When a substitutional silicon impurity at the arsenic site in luzonite-type In0.25Ga0.75As (with 25% silicon) is calculated with GGA-PBEsol, the computed highest occupied to lowest unoccupied eigenvalue gap is 0.000 eV.

When a neutral Cr vacancy (6-fold site) in Cr2F5 (C2/c) (28-atom cell) is calculated with GGA-PBEsol, the computed highest occupied to lowest unoccupied eigenvalue gap is 0.000 eV.

When As substituting for Ge (site 1 of 3) in Sn5SiGe6 (P31m) (1 in 18) is calculated with vdW-DF-cx, the computed highest occupied to lowest unoccupied eigenvalue gap is 0.000 eV.

We ran r²SCAN on a substitutional copper impurity at the platinum site in half-Heusler YPtBi (with 25% copper) and found that its computed highest occupied to lowest unoccupied eigenvalue gap is 0.000 eV.

We ran r²SCAN on Al substituting for Mo (site 4 of 4) in Mo2S2SeTe (P3m1) (1 in 12) and found that its computed highest occupied to lowest unoccupied eigenvalue gap is 0.000 eV.

When a neutral Ta vacancy in NaGeTaO5 (C2/c) (32-atom cell) is calculated with PBE0@PBE, the computed highest occupied to lowest unoccupied eigenvalue gap is 2.429 eV, the total spin magnetic moment of the cell is 5 Bohr magnetons and the largest atomic spin magnetic moment is 0.693 Bohr magnetons.

We ran GFN1-xTB (tight binding) on a substitutional gallium impurity at the silicon site (site 2 of 2) in ordered Ge0.875Si0.125 (P3m1) (1-in-6 replacement) and found that its computed highest occupied to lowest unoccupied eigenvalue gap is 0.000 eV.

We ran RPBE on a neutral silicon-site vacancy in ordered Si0.5Ge0.5 (Pmma) (32-atom supercell under -1.2% (100) biaxial strain ({110} of the parent cubic lattice)) and found that its computed highest occupied to lowest unoccupied eigenvalue gap is 0.000 eV.

When a substitutional bismuth impurity at the tellurium site (next to 3 Sb) in ScGe2SbTe5 (P3m1) (with 20% bismuth) is calculated with DFT-LDA, the computed highest occupied to lowest unoccupied eigenvalue gap is 0.000 eV.

When a substitutional phosphorus impurity at the silicon site (site 1 of 3) in ordered Ge0.7Si0.3 (Cm) (1-in-9 replacement) is calculated with GGA-PBEsol, the computed highest occupied to lowest unoccupied eigenvalue gap is 0.000 eV and the computed widest band gap in the vicinity of the Fermi level is 0.212 eV.

When a substitutional iron impurity at the silicon site in Mg2GeSiN4 (P21) (1-in-4 replacement) is calculated with r²SCAN+rVV10, the computed highest occupied to lowest unoccupied eigenvalue gap is 0.327 eV.

We ran HSE on a neutral titanium-site vacancy in Ba2PbTiO6 (P4mm) (cell size N_atoms = 40) and found that its computed highest occupied to lowest unoccupied eigenvalue gap is 0.000 eV, its total spin magnetic moment of the cell is 4 Bohr magnetons and its largest atomic spin magnetic moment is 0.882 Bohr magnetons.

We ran PW91 on ordered HgSe0.4Te0.6 (Imm2) and found that its computed highest occupied to lowest unoccupied eigenvalue gap is 0.000 eV.

We ran HSE on a substitutional bismuth impurity at the molybdenum site (site 2 of 3) in ordered W0.25Mo0.75S2 (Pmm2) (1-in-6 replacement) (remark: doubtful: the step to a band edge, which was taken from another method's bands, may not hold here) and found that its computed highest occupied to lowest unoccupied eigenvalue gap is 0.000 eV.

When SnGe7Si4 (Cm) is calculated with SCAN, the computed highest occupied to lowest unoccupied eigenvalue gap is 0.100 eV.

We ran GGA-PBEsol on a substitutional chlorine impurity at the sulfur site (site 1 of 6) in ordered Hg0.5Zn0.5S (P3m1) (1-in-18 replacement) and found that its computed highest occupied to lowest unoccupied eigenvalue gap is 0.000 eV.

We ran AM05 on ordered W0.5Mo0.5O3 (P4mm) and found that its computed highest occupied to lowest unoccupied eigenvalue gap is 0.141 eV.

We ran GGA-PBE on PbCdSeTe (R3m) (with -0.5% equibiaxial strain applied parallel to (0001)) and found that its computed highest occupied to lowest unoccupied eigenvalue gap is 0.132 eV.

We ran GGA-PBE on arsenic at a substitutional site (site 2 of 2) in 4H-Ge (1-in-32 replacement) and found that its computed highest occupied to lowest unoccupied eigenvalue gap is 0.000 eV.

When Y substituting for Zr in HfZrO4 (I-4m2) (11.1% Y) is calculated with DFT-LDA, the computed highest occupied to lowest unoccupied eigenvalue gap is 0.000 eV.

When β-Ag8SnSe6 is calculated with DFT-LDA, the computed highest occupied to lowest unoccupied eigenvalue gap is 0.000 eV.

We ran GGA-PBE on a substitutional antimony impurity at the tellurium site in BaCd2CTe (P3m1) (1-in-6 replacement) (remark: doubtful: the moment doesn't fit the electron count, so bands are partly filled on this k-mesh) and found that its computed highest occupied to lowest unoccupied eigenvalue gap is 0.000 eV.

When ordered Sn0.125Si0.875 (P-4m2) is calculated with GGA-PBEsol, the computed highest occupied to lowest unoccupied eigenvalue gap is 0.156 eV.

When a neutral phosphorus-site vacancy in NiPS3 (C2/m) (cell size N_atoms = 30) is calculated with DFT-LDA (remark: doubtful: the moment doesn't fit the electron count, so bands are partly filled on this k-mesh), the computed highest occupied to lowest unoccupied eigenvalue gap is 0.000 eV.